## Si0.5Ge0.5(100)-(2×1), with one H on each dimer atom, etch step Cl2(g) → Cl (on a further Si) + Cl (on a further Si), with the surface's Ge-Si and Ge-Si parted (the first reaction of Cl2 near the Ge-Ge back bond of (*Ge)2(*SiH)GeH), 1.22 nm² cell
r2SCAN+rVV10 results
remark: one random arrangement of the alloy; the path was followed in a higher electronic state
reaction ZPE change, ΔZPE_rxn (product minus separated reactants): 0.03 eV

## otherwise H-passivated Si(111) surface, reaction CH3* + H* → CH4(g) (recombinative desorption) at two neighbouring top atoms (Si-CH3 and Si-H), 1.15 nm² surface cell
r2SCAN+rVV10 results
remark: a state with two lone dangling bonds may have a lower, spin-polarized form
zero-point correction to the reaction energy (to the separated products): 0.00 eV